Computed values

HSE06@PBE gives the (112̄0) facet of LiNbO3-type zinc metagermanate (10.2 Å film) a computed direct gap E_g,dir of 2.664 eV.

Experiment gives bulk SnO (P4/nmm) a smallest direct gap of 2.27 eV. HSEsol gives a nanosheet of stannous oxide (SnO) in Pmn2₁, No. 31 (4 layers) a computed direct gap E_g,dir of 2.955 eV.

r2SCAN+D3(BJ) predicts that a nanosheet of ordered Sn₀.₅Ge₀.₅S₂ in P2/m, No. 10 (2 layers) has a computed direct gap E_g,dir of 1.400 eV.

PBE0@PBE gives ordered Cd₀.₅Zn₀.₅S in R3m, No. 160 a computed direct gap E_g,dir of 2.954 eV.

DFT-LDA gives a nanosheet of CdI2-type hafnium disulphide (2 layers) a computed direct gap E_g,dir of 1.840 eV.

HSE06@PBE predicts that the (112̄0) facet of GaAlB₂N₄ in P3m1, No. 156 (5.8 Å film) has a computed direct gap E_g,dir of 3.230 eV.

HSE06 hybrid DFT predicts that BiCuSeO in P4/nmm, No. 129 has a computed direct gap E_g,dir of 1.519 eV.

Experimentally, bulk CaCl2 (Pnnm) has a band gap of 10.5 eV (single crystal, XPS and quantum yield). HSEsol predicts that the (110) facet of calcium dichloride (CaCl₂) in Fm3̄m, No. 225 (11.7 Å film) has a computed direct gap E_g,dir of 5.743 eV.